First-principles data

gaseous MoO(OMe)2⁻ (doublet, anion of: dimethoxooxomolybdenum) was studied in ωB97M-V//ωB97X-D3(BJ), where its electronic energy difference E(quartet) − E(doublet) equals 0.37 eV.
Within PBE0-D3(BJ)/SMD//B3LYP-D4, the aqueous cleavage of the As-O bond of As(OH)2-OAs(OH)2 (a cluster model of the native oxide of a III-V compound of As) by water (3 further explicit waters, in pure water, an alternative to the lowest path found, direct path with no adduct) (remark: this method missed its lab check) is found to have a Gibbs energy of activation at 25 °C taken as the largest increase from the reactants or any preceding minimum of 83.9 kJ/mol.
the reaction Al(CH3)3(g) + RuO4(g) + 9/2 H2(g) → RuAl(s) + C2H6(g) + CH4(g) + 4 H2O(g) was studied in ωB97M-V with measured sublimation enthalpies and rev-vdW-DF2's formation energy of the solid (remark: this method missed its lab check), where its heat of reaction at 298 K (ΔH) equals -11.96 eV.
Within PBEsol on r2SCAN geometries, Hf on Ru's site at the coherent twin boundary on (111) in Ru [Fm-3m] (remark: not checked against measurements) is found to have a segregation energy at the site closest to the fault plane (negative = bound) of 0.240 eV and a minimum segregation energy among sites near the fault, negative if attractive of -0.092 eV.